First-principles data

formula, functional, stretched C–C distance of the dissociating bond in the transition state [angstrom], "abs(ν_imag) at the TS, rigid slab [1/cm]", net Bader charge of the adsorbate at the transition state [e], zero-point vibrational energy correction to the forward reaction barrier [eV]
decomposition of adsorbed CH₂C(CH)O to adsorbed CHCO and adsorbed CH₂ on the Cu(111) surface, rev-vdW-DF2, 2.24, 343, -0.89, -0.11